## monoclinic hafnium silicate (HfSiO4) (C2/m)
mBJ results
calculated energy gap: 6.58 eV
experimental value: HfSiO4 (amorphous): band gap = 6.0 eV

## GeSiO4 (P321)
r²SCAN results
calculated energy gap: 4.57 eV

## monoclinic zirconium titanium oxide ZrTi3O8 (Cm)
PBEsol results
calculated energy gap: 2.84 eV

## orthorhombic CoRh intermetallic (Cmcm)
RPBE results
remark: not the ground state
calculated energy gap: 0.00 eV